Computed values

| crystal | space group | system | theory | remark | result |
|---|---|---|---|---|---|
| Cu3La3Sb4 | No. 220 | Mg atom occupying a La lattice site (Mg_La) | r2SCAN with HSE06 band edges | - | transition level above valence band (0/-1) 0.02 eV; transition level below conduction band (0/-1) 0.51 eV |
| ZnBaP2O7 | No. 2 | vacant Zn site (Va_Zn), growth conditions most conducive to defect formation | r2SCAN with HSE06 band edges | - | formation energy with Fermi level in mid gap 0.48 eV |
| TaW | Fd-3m | (100) surface, ending in TaW over TaW | r2SCAN | - | work function 3.9 eV |
| (100)-oriented Ir7Fe surface | No. 225 | terminated by 4 Ir, with FeIr3 beneath and, on the other side, FeIr3-terminated, with 4 Ir beneath | r2SCAN | - | mean surface energy 3.10 J/m²; mean tensile surface stress averaged over directions 3.5 N/m |
| chalcopyrite AgGaSe2 | I-42d | (110) surface, ending in Se over AgGa | r2SCAN+rVV10 | - | tensile surface stress averaged over directions 0.8 N/m |
| mullite-type Al4Bi2O9 | - | neutral vacant Bi site (Va_Bi), bismuth-rich environment | r2SCAN | - | formation energy 7.2 eV |
| Ga2MgGeN4 | No. 121 | antisite Ga on the Ge sublattice (Ga_Ge), growth conditions most conducive to defect formation | r2SCAN with HSE06 band edges | further charges may be stable | formation energy with Fermi level in mid gap 0.98 eV |
| (0001)-oriented Sn3Sr9O2 surface | No. 164 | Sr3Sn-terminated, with O, Sr3Sn and O beneath | r2SCAN | - | surface energy 0.7 J/m² |
| Cu2TiAl | Fm-3m | (111) surface, ending in Ti over Cu and, on the other side, ending in Cu over Al | r2SCAN | - | mean surface energy 2.08 J/m²; mean tensile surface stress averaged over directions 1.7 N/m |
| (110)-oriented PtLi2Sb surface | No. 216 | PtLi2Sb-terminated, with PtLi2Sb beneath | r2SCAN | - | tensile surface stress averaged over directions 0.3 N/m |
| SnTiO3 | No. 11 | In atom occupying a Sn lattice site (In_Sn), growth conditions most conducive to defect formation | r2SCAN+rVV10 with HSE06 band edges | - | formation energy with Fermi level at valence band top (charge +1) -0.20 eV; formation energy with Fermi level at valence band top (charge 0) 0.97 eV; formation energy with Fermi level at valence band top (charge -1) 2.23 eV |
| wurtzite AlN | - | complex formed by a C atom occupying a N lattice site and a vacant Al site (C_N–Va_Al) | HSE06 | C_N–v_Al(+5) can rearrange into a lower defect; C_N–v_Al(+5) may not be converged; C_N–v_Al can rearrange into a lower defect | net spin moment (charge +5) 1 μB |
| Bi2Mg2Sr | No. 164 | Bi diffusion via vacancies, ion charge: -3, path: the easiest that leads in all three directions | r2SCAN+rVV10 on a learned potential's paths | - | migration barrier in all three directions 3.23 eV |
| (100)-oriented SrCaO4 surface | No. 5 | O-terminated, with a half-occupied layer of O and SrCa beneath, from the bulk band edges | r2SCAN | - | ionization energy 6.8 eV |
| (111)-oriented cubic Pd3Np surface | - | Pd3Np-terminated, with Pd3Np beneath | r2SCAN | - | moment within spheres of topmost atoms (Np) 3.68 μB |
| HfCu2Te2Se | No. 12 | N atom occupying a Se lattice site (N_Se) | HSE06 | - | transition level above valence band (0/-1) 0.02 eV; transition level below conduction band (0/-1) 0.86 eV |
| Ti0.487Zr0.513S2 | P-3m1 | random alloy | HSE06 | - | calculated band gap 1.2 eV |
| (100)-oriented infinite-layer CuSrO2 surface | No. 123 | terminated by a half-occupied layer of CuO, with SrO beneath | r2SCAN | - | outer atoms move out from slab middle (Cu) -0.09 Å; outer atoms move out from slab middle (O) -0.03 Å |
| wurtzite GaN | No. 186 | complex formed by a Li atom occupying a Ga lattice site and a Li atom occupying a Ga lattice site (Li_Ga–Li_Ga) | HSE06 | Li_Ga–Li_Ga(-4) may not be converged; shallow levels aren't counted | lowest stable charge -4 e |
| (10-10)-oriented GaIn2Mg3Ca3 surface | No. 189 | Ca-terminated, with In beneath | r2SCAN | - | outer atoms move out from slab middle (Ca) -0.09 Å |
| (100)-oriented Zn4Ca5 surface | No. 12 | Ca-terminated, with Ca and Zn beneath | r2SCAN | - | work function 2.5 eV |
| GaNi2 | No. 194 | neutral vacant Ni site (Va_Ni), Ni-rich chemical potential, lattice site 2c, frac. coords. [1/3, 2/3, 0.25] | r2SCAN | Another defect let the crystal relax to a form that is 6 meV per atom lower, so the crystal may be unstable, though in a metal so small a gain may come from the sampling of k-points | formation energy -0.1 eV |
| 2H-MoSe2 | No. 194 | vacant Mo site (Va_Mo) | r2SCAN+rVV10 with HSE06 band edges | - | transition level above valence band (+1/0) 0.07 eV; transition level below conduction band (+1/0) 1.32 eV; transition level above valence band (0/-1) 0.46 eV; transition level below conduction band (0/-1) 0.94 eV; transition level above valence band (-1/-2) 0.98 eV; transition level below conduction band (-1/-2) 0.41 eV |
| Sn2TeS3 | No. 12 | - | r2SCAN+rVV10 with HSE06 band edges | - | p type limit above valence band 0.44 eV; n type limit below conduction band -0.85 eV |